* trigonal ordered Mg0.2Zn0.8O (space group P3m1): r2SCAN shallow-donor binding energy in the hydrogenic effective-mass approximation 63.8 meV, aB* of a hydrogen-like donor 13.4 Å, total (electronic + ionic) dielectric constant ε0 for screening of a point charge 8.3
* cubic AcAlO3 (space group Pm-3m): HSE06 with spin-orbit coupling where it matters, over all directions CBM effective mass 0.43 m₀
* TbPd5Ge (space group P4/mmm): r2SCAN minimum site-exchange energy of two unlike atoms 2.93 eV
* orthorhombic BaZn2O3 (space group Immm): HISS calculated HISS band gap 3.98 eV, calculated HISS minimum direct gap minus fundamental gap 0.62 eV
* monoclinic scandium oxyfluoride (space group P21/c): r²SCAN+rVV10 crystal density 3.90 g cm⁻³, energy relative to the most stable decomposition products -23 meV atom⁻¹, cohesive energy per atom 6.78 eV/atom
* monoclinic Mg2Si5N8 (space group P21): r2SCAN B0 135 GPa
* trigonal Ag3BiSe3 (space group P-31m), (0001)-oriented surface: r²SCAN+rVV10 γ_surf 0.30 J/m^2
* tetragonal Sr2Ge2Bi (space group P4/mbm): r2SCAN B0 45 GPa
* rhombohedral KZn4As2P (space group R-3m): HSE06 calculated Eg 0.54 eV
* cubic ordered BaHf0.5Ti0.5O3 (space group Fm-3m): HSE06 calculated Eg^dir 3.99 eV
* triclinic ZnNi9O10 (space group P-1), (001)-oriented surface: the study of adsorption in HSE06 (starting from r²SCAN's structures) adsorption energy E_ads of OH calculated with the HSE06 hybrid functional -0.419 eV
* monoclinic ordered Sb2Te1.5S1.5 (space group Cm): optB86b-vdW formation energy per atom -0.20 eV/atom
* orthorhombic Ta7S12 (space group Pnnm): r²SCAN+rVV10 formation energy per atom -1.25 eV/atom
* monoclinic sodium antimony disulfide (space group C2/c), (110)-oriented surface: r2SCAN γ_surf 0.23 J/m^2
* CaSi2B2O8 (space group Pnma): r2SCAN shear modulus G 69 GPa, Young's modulus E 171 GPa; vs observed: shear modulus = 64.2 GPa (danburite, single crystal, 298 K, isotropic aggregate value)
* orthorhombic BeAl2SiN4 (space group Pmn21), (100)-oriented surface: r2SCAN γ_surf 2.47 J/m^2